Q: What does DFT (r2SCAN) give for trigonal SrReTeO6 (P312, no. 149)?
A: The volume is 15 Å³/atom.

Q: What does hybrid DFT (HSE06) give for rhombohedral Mg3In2O6 (R3m, no. 160)?
A: The calculated smallest direct gap is 3.158 eV, the hole mass (harmonic mean over directions) is 2.306 m_e, the shear modulus (Hill average) is 53.39 GPa, the Young's modulus (Hill average) is 141.9 GPa, the elastic constant C11 is 226.8 GPa and the elastic constant C12 is 138.9 GPa.

Q: What does DFT (r2SCAN) give for tetragonal TaPd4 (I4/m, no. 87)?
A: The density of states within about 0.2 eV of the Fermi level is 0.768 states/eV per atom.

Task: estimate the PET-OMAD-S (machine-learned potential) result for monoclinic Mg4In4Ga (Cm, no. 8).
Answer: formation energy -0.1 eV/atom

Task: estimate the DFT-PBEsol result for trigonal BaYO6I (P312, no. 149).
Answer: electron effective mass 0.61 m_e

Task: estimate the EAM (force field) result for tetragonal Pd8Al (I4/mmm, no. 139).
Answer: lowest optical phonon at the zone centre (negative if imaginary) 104.0 cm⁻¹

Task: estimate the DFT-PBEsol result for tetragonal Sc3O4At (P4/mmm, no. 123).
Answer: volume 15 Å³/atom

Q: What does DFT (LDA) give for trigonal BaFePtO6 (P-31c, no. 163) (non-spin-polarized)?
A: The density of states within about 0.4 eV of the Fermi level is 0.799 states/eV per atom.

Q: What does N12-SX give for trigonal TlGeTe3 (P-31m, no. 162)?
A: The calculated band gap is 0.0 eV.

Task: estimate the DFT (r2SCAN) result for rhombohedral In5GaAlP7 (R3m, no. 160) ((0001) plane strained biaxially by +2.4%).
Answer: volume 25 Å³/atom

Q: What does DFT-PBEsol give for hexagonal niobium monoselenide (P63/mmc, no. 194) (lattice parameters set to NbS values)?
A: The elastic constant C13 is 261.6 GPa, the elastic constant C33 is 513.2 GPa, the elastic constant C44 is 263.5 GPa, the Poisson's ratio (Hill average) is 0.316, the longitudinal speed of sound in a polycrystal is 6.959 km/s and the transverse speed of sound in a polycrystal is 3.607 km/s.

Q: What does GLLB-SC give for InAlSb2 (P-4m2) (at 2 GPa)?
A: The hole mass (harmonic mean over directions) is 0.144 m_e.

Q: What does PBEsol+DMFT give for full-Heusler MnCo2Si ((111) plane strained biaxially by +2%)?
A: The calculated band gap is 0.0 eV.
Experiment gives unstrained MnCo2Si (full-Heusler, Fm-3m) a band gap of 0 eV (metallic, no gap).

Q: What does mBJ give for monoclinic In4SiO8 (C2/m, no. 12)?
A: The calculated smallest direct gap is 3.240 eV.

Q: What does DFT-PBEsol give for cubic Be4FeGe (F-43m, no. 216)?
A: The volume is 9 Å³/atom.

Task: estimate the LAK result for hexagonal ScHfN (P-6m2, no. 187) (at 7.5 GPa).
Answer: calculated band gap 0.0 eV

Task: estimate the r2SCAN+rVV10 result for PtIrGeSi (Pm) (+1.5% biaxial strain in the (010) plane).
Answer: density of states within about 0.2 eV of the Fermi level 0.172 states/eV per atom

Task: estimate the DFT-PBEsol result for orthorhombic Ca4BiTe2Br (Cmme, no. 67) (remark: doubtful: the gap is so narrow that the bands may be inverted).
Answer: hole mass (harmonic mean over directions) 0.200 m_e

Q: What does PET-OMat-S (machine-learned potential) give for hexagonal Hf2ZrV3N6 (P-62m, no. 189)?
A: The lowest optical phonon at the zone centre (negative if imaginary) is 156.9 cm⁻¹.

Task: estimate the r2SCAN+D3(BJ)+SOC result for orthorhombic Cd4SeSPo2 (Aem2, no. 39) (remark: doubtful: it includes the strain energy of another functional's geometry).
Answer: formation energy -0.5 eV/atom

Q: What does hybrid DFT (HSE06) give for tetragonal Ta3Mo5 (P4/mmm, no. 123)?
A: The bulk modulus is 257 GPa.

Q: What does r2SCAN+D3(BJ) give for cubic TiCu5 (F-43m, no. 216)?
A: The volume is 12 Å³/atom.

Task: estimate the DFT (r2SCAN) result for orthorhombic BeHg4Se3S2 (Imm2, no. 44) (at 2 GPa).
Answer: lattice constant a 4.002 Å, lattice constant b 4.050 Å, lattice constant c 30.33 Å, density 7.517 g/cm³, mean distance to the nearest neighbour 2.486 Å and shortest distance from S to its first shell of neighbours 2.222 Å

Q: What does hybrid DFT (HSE06) give for tetragonal Y2P (P4/nmm, no. 129)?
A: The calculated band gap is 0.0 eV.

Q: What does DFT (r2SCAN) give for rhombohedral Pt3Pd4 (R3, no. 146) (lattice parameters set to Pt3Ni4 values)?
A: The elastic constant C33 is 675.0 GPa, the elastic constant C44 is 85.12 GPa, the Poisson's ratio (Hill average) is 0.395, the longitudinal speed of sound in a polycrystal is 5.812 km/s, the transverse speed of sound in a polycrystal is 2.425 km/s and the elastic Debye temperature is 348.7 K.

Task: estimate the B1WC result for orthorhombic Pb3CdSe4 (Amm2, no. 38).
Answer: calculated smallest direct gap 1.274 eV

Task: estimate the MN15-L result for cubic NbMoRuCo (F-43m, no. 216) (uniaxial [111] strain of +1.2%).
Answer: density of states within about 0.2 eV of the Fermi level 0.968 states/eV per atom, mean Fermi velocity 3.000 10⁵ m/s, spin polarisation near the Fermi level -1.47 % and largest spin moment on one atom 2.229 μB

Q: What does PET-OMat-S (machine-learned potential) give for NbWRuNi5 (Pmm2) (-3% biaxial strain in the (001) plane)?
A: The volume is 12 Å³/atom.

Task: estimate the DFT (r2SCAN) result for tetragonal Mo5Ni4 (I4/mmm, no. 139) (+2% strain along the [110] axis, no transverse cell relaxation).
Answer: calculated band gap 0.0 eV

Task: estimate the DFT (r2SCAN) result for tetragonal Sc2MnCdC (P4/mmm, no. 123) (remark: not the ground state; doubtful).
Answer: volume 16 Å³/atom

Q: What does MACE-MPA-0 (machine-learned potential) give for rhombohedral Sc2TiLaO6 (R3, no. 146)?
A: The shear modulus (Hill average) is 50.09 GPa, the Young's modulus (Hill average) is 133.7 GPa, the elastic constant C11 is 221.1 GPa, the elastic constant C12 is 120.5 GPa, the elastic constant C13 is 93.03 GPa and the elastic constant C33 is 173.0 GPa.

Task: estimate the hybrid DFT (HSE06) result for trigonal UBi2O6 (P-3m1, no. 164) (remark: doubtful: it includes the strain energy of another functional's geometry).
Answer: formation energy -2.1 eV/atom